the Zn-decorated Σ3(111)/[1$\bar{1}$0] coherent twin GB in fcc-Cu (solute in place of Cu, solute density per area 6.02 nm⁻²) was studied in LAK + Landauer transport (remark: the same calculation in r2SCAN missed its lab check on pure metals' clean boundaries; the solute hardly binds there; the solute's site lies off the boundary plane; may not be converged), where its ΔRA relative to the clean boundary equals 0.0219 fΩ m², its AR equals 0.0476 fΩ m², its 1 − T̄ (T̄ = mean electron transmission probability) equals 5.04 % and its Landauer conductance divided by cross-sectional area equals 1.059 ×10¹⁵ S/m².
Mg at the Σ11 (332)[1-10] symmetric tilt grain boundary in bcc Mo (substituting for Mo, 1.07 solute atoms per nm²) was studied in LAK + Landauer transport (remark: the same calculation in r2SCAN missed its lab check on pure metals' clean boundaries; may not be converged), where its ΔRA relative to the clean boundary equals 0.019 fΩ m², its AR equals 0.976 fΩ m², its 1 − T̄ (T̄ = mean electron transmission probability) equals 53.0 % and its Landauer conductance divided by cross-sectional area equals 0.5435 ×10¹⁵ S/m².
Within PBEsol + Landauer transport, an interstitial fluorine impurity at a Σ5 [001](210) symmetric tilt boundary in NiAl (CsCl structure) (GB solute coverage = 2.73 atoms nm⁻²) (remark: the same calculation in r2SCAN missed its lab check on pure metals' clean boundaries; the solute changed the boundary's structure; may not be converged) is found to have a ΔRA relative to the clean boundary of 0.363 fΩ m², an AR of 1.15 fΩ m², a 1 − T̄ (T̄ = mean electron transmission probability) of 54.0 % and a Landauer conductance divided by cross-sectional area of 0.4709 ×10¹⁵ S/m².
Within LAK + Landauer transport, nitrogen at a Σ5 (001) twist grain boundary in face-centered cubic rhodium (interstitial site, solute coverage 2.77 atoms/nm²) (remark: the same calculation in r2SCAN missed its lab check on pure metals' clean boundaries; may not be converged) is found to have a ΔRA relative to the clean boundary of 0.069 fΩ m², an AR of 0.444 fΩ m², a 1 − T̄ (T̄ = mean electron transmission probability) of 51.6 % and a Landauer conductance divided by cross-sectional area of 1.161 ×10¹⁵ S/m².
C solute at an asymmetric (10 $\bar{6}$ $\bar{4}$ 1)/(8 $\bar{6}$ $\bar{2}$ $\bar{9}$) boundary (θ = 70°) in HCP Ru (lowest-energy configuration found, 1.99 solute atoms/nm²) was studied in PBEsol + Landauer transport (remark: the same calculation in r2SCAN missed its lab check on pure metals' clean boundaries; the solute changed the boundary's structure; a lower structure may exist), where its ΔRA relative to the clean boundary equals -0.027 fΩ m², its AR equals 0.736 fΩ m², its average electron reflection coefficient, incident from the (10 $\bar{6}$ $\bar{4}$ 1) grain equals 50.6 %, its average electron reflection coefficient, incident from the (8 $\bar{6}$ $\bar{2}$ $\bar{9}$) grain equals 56.6 % and its Landauer conductance divided by cross-sectional area equals 0.7287 ×10¹⁵ S/m².